| formula | case | functional | remark | polar displacement of the cations relative to the anions in the film's middle (in-plane magnitude) [Å] | polar displacement of the cations relative to the anions in the film's middle (out-of-plane magnitude) [Å] |
|---|---|---|---|---|---|
| slab model of the tetragonal HfO2 (110) surface (P42/nmc, free-standing, 6 cation layers) | reference cell for hkl: 3.6 × 3.6 × 5.2 Å, adsorbate loading per face: 2 HCl per 26 Å² | r2SCAN+rVV10 | not checked against measurements; it may have no barrier to the lower form; only metastable | 0.049 | 0.000 |